* MoCl₅/GaAs(110) adsorption system with a bare substrate, coverage 0.74 per nm², intact: r2SCAN+rVV10 (remark: partly dissociated, with a bond stretched by over 18%) Bader charge on the adsorbate (net, positive for electron loss) -1.07 e, adsorption-induced change in vacuum level, ΔE_vac 0.69 eV, unsigned net spin moment of the adsorbate by Hirshfeld population analysis 2.00 μB
* Ru(0001), with a quarter layer of O in hcp hollows (2×2), band of the antisymmetric Ti-O stretch of O bonded to three Ru and Ti (mixed with the Ru-O stretch of O bonded to three Ru and Ti; one mode per cell) at the reacting site after the step TiCl4 → TiCl3* + Cl*, 1.0 nm² cell: rev-vdW-DF2 (remark: not checked against measurements; the product may have lower forms) IR band intensity per simulation cell (electric field along the surface normal) 8.9 km/mol
* m-hafnium dioxide, defect pair of a magnesium substitutional on hafnium and a titanium substitutional on hafnium, net spin 0 μB at charge -2 and 1 μB at charge -3: HSE06 (remark: the pair isn't bound at some charges; such energies were too low in their lab check) vertical emission energy for radiative electron capture at charge state -2 0.27 eV, vertical photoionization energy for electron emission from charge state -3 2.40 eV
* a-SiO₂ terminated by OSi(CH3)3 (2.1 nm⁻²) and OH (2.1 nm⁻²), C atom (in C2HF3O2; bonded to 2 O and C, and to C of the surface) of reacted CF3COOH (turned into C3H4F3O2 (with CH3 from the slab, on Si)), coverage 0.69 per nm²: HSE06 ΔSCF on r2SCAN+rVV10 geometries (remark: its lab check passed, but had no case like this; one small patch, and a learned potential made the glass; the surface is metastable, as it has a lower form; other products may be lower) C 1s core-level binding energy (CLBE, from the surface's pre-adsorption vacuum level, aligned to one measured peak) 293.62 eV
* zinc-blende gallium(III) phosphide, defect pair of a cadmium substitutional on gallium and an oxygen substitutional on phosphorus, charge -1, spin 1/2, about C3v symmetry: HSE06 (remark: this charge is never the stable one; probably depends on the cell's size) total spin-up minus spin-down population of the Cd atoms 0.06 electrons, total spin-up minus spin-down population of the Ga atoms 0.51 electrons, total spin-up minus spin-down population of the O atoms 0.09 electrons, total spin-up minus spin-down population of the P atoms 0.34 electrons
* the reaction SiH3Cl* → SiH2Cl* + H* on Si-terminated Mo3Si(110) precovered with 8.9 Si per nm², 1.35 nm² cell: rev-vdW-DF2 (remark: this method missed its lab check on clean surfaces' barriers) activation energy from the adsorbed reactant 0.46 eV, activation barrier for the back reaction starting from separately adsorbed products 1.38 eV, transition-state energy referenced to the vapour-phase reactant 0.06 eV
* IGZO (InGaZnO₄) in P2/m, defect pair of a silicon substitutional on gallium and fluorine in an interstitial position, with its cations ordered, net spin 2 μB at charge +2 and 1 μB at charge +1: DD-r2SCAN + one-dimensional multiphonon theory with HSE06 coupling (remark: the same atoms are lower as another defect; the pair isn't bound at some charges; from an extrapolated curve; other routes probably dominate; such values missed their lab check badly, and real capture can be far faster) σn (direct multiphonon, 300 K, q = +2) 4.4e-22 cm²
* AB-type thermal ALD of RuAl on Al/Ru-terminated RuAl(110) (A = Ru₃(CO)₁₂, B = Al(CH₃CH(CH₂)CH₃)3), doses: 10 Pa for 2 s then 100 Pa for 10 s, with 5 s purges: a mean-field microkinetic model on rev-vdW-DF2 (worse than guessing on published processes) (remark: this model missed its lab check; growth from the precursor alone may be false; the model has no sink for the precursor's carbon, so any that stays limits growth; no growth of RuAl, with solid C favoured; that may be false, as this functional puts deposition too far uphill) net Al deposition per ALD cycle at 100 °C 0.00 atoms/nm², net Ru deposition per ALD cycle at 100 °C 0.0091 atoms/nm²
* disilicon dinitride oxide (Si₂N₂O), primary knock-on silicon atom, sinoite structure, axes c < b < a, bonded to 3 N and 1 O, 200-atom cell at 0 K, kicked about 3° off the line of one of its bonds, away from that neighbour, 68° from pointing at a bonded neighbour, 81° from the c axis, on a line that passes 1.6 Å from the N atom 0.7 Å ahead: r2SCAN molecular dynamics (remark: this method missed its lab check in oxides; from the kinematics of one head-on collision with a free atom) E_min of Xe ions to transfer Ed (any surviving defect) 70.6 eV, knock-on threshold Eth (incident electron energy, any stable defect) 382 keV
* reaction 13 Al(CH3CH(CH2)CH3)3(g) + 9 Cu(P(CH3)3)(acac)(g) → Cu9Al4(s) + 9 Al(CH3CH(CH2)CH3)2(acac)(g) + 21 CH3C(CH2)CH3(g) + 9 P(CH3)3(g) + 21/2 H2(g), acac: acetylacetonate: ωB97M(2) with measured sublimation enthalpies and rev-vdW-DF2's formation energy of the solid (remark: the same calculation in ωB97M-V missed its lab check) ΔHr at 298 K -6.67 eV
* amorphous gallium zinc oxide with an atomic Ga:Zn ratio of 2:1, O atom (bonded to 2 Ga and 1 Zn at 1.85 to 1.95 Å), defect-free, quenched sample 6: r2SCAN with semicore states (remark: such values missed their lab check; a learned potential made the glass) ¹⁷O quadrupolar coupling constant C_Q -3.58 MHz
* cobalt (Co) in Fm3̄m, in tension along [110], other stresses relaxed: RPBE (remark: past the first instability in PBEsol) true axial stress σt under 6.2% tensile strain 9.30 GPa, true axial stress σt under 6.8% tensile strain 9.34 GPa, true axial stress σt under 7.5% tensile strain 9.25 GPa, true axial stress σt under 8.1% tensile strain 9.11 GPa, true axial stress σt under 8.8% tensile strain 8.89 GPa, true axial stress σt under 10% tensile strain 7.66 GPa
* solid Fe(C7H7O2)(C5H5) (C7H7O2 has SMILES COC([O-])=C1C=CC=C1), molecular crystal, space group P21/c, 8 formula units per primitive cell: r2SCAN-D4//rev-vdW-DF2 (remark: the same calculation in rev-vdW-DF2 missed its lab check on differences between like compounds) sublimation energy at 0 K without ZPE 95.6 kJ mol⁻¹, sublimation enthalpy at 298 K from the static energy with a −2RT correction 90.6 kJ mol⁻¹, dispersion component (D4) of the static energy of sublimation 54.5 kJ mol⁻¹
* threefold-coordinated Ga atom with one dangling bond and three N neighbours, near the interface between SiO₂ and the polar faces of Al₀.₂₅Ga₀.₇₅N, 0.6 Å into the Al0.25Ga0.75N from interface 1, the metal face, (0001), of Al0.25Ga0.75N against SiO2, total charge 0, reaction: among the atoms of Ga• + H2O, a step that breaks Ga-O and O-H and forms Al-O, Ga-H, Ga-O and Ga-O: r2SCAN (remark: one path at one site in one model; may include a change elsewhere in the stack; the reactants have a lower arrangement; not checked against measurements) energy change from the isolated neutral dangling bond and gaseous H₂O to the initial state -1.50 eV
* Ta(110) (clean surface), C atom (in C8H13Pt; bonded to 3 C) of reacted Pt(MeCp)Me3 (split into C8H13Pt (on Ta) and CH3 (on Ta)), coverage 0.81 per nm²: r2SCAN ΔSCF on r2SCAN+rVV10 geometries (remark: not checked against measurements; other products may be lower) core-level C 1s binding-energy shift (relative to C bonded to 3 C and Pt in gaseous Pt(MeCp)Me3, after adding the adsorbate-free surface's work function) -1.50 eV, initial-state part of the C 1s shift (relative to C bonded to 3 C and Pt in gaseous Pt(MeCp)Me3, after adding the adsorbate-free surface's work function) 0.84 eV, final-state (screening) part of the C 1s shift (relative to C bonded to 3 C and Pt in gaseous Pt(MeCp)Me3, after adding the adsorbate-free surface's work function) -2.34 eV
* amorphous gallium zinc oxide with an atomic Ga:Zn ratio of 5:1, Ga atom (bonded to 4 O; 3.24 Å from the defect) at interstitial H (charge +1; as a hydroxyl; nearest metals Ga at 2.4 Å, Ga at 2.4 Å, Ga at 2.4 Å, Ga at 2.5 Å and Ga at 2.9 Å): r2SCAN (remark: not checked against measurements; a learned potential made the glass; without the cell's charged background, about 0.2 eV higher per unit of positive charge; with the core hole its sign may differ) initial-state Ga 1s binding energy relative to the average for gallium in the defect-free film 0.19 eV, initial-state Ga 1s core-level binding energy shift relative to the same atom in the defect-free structure 0.17 eV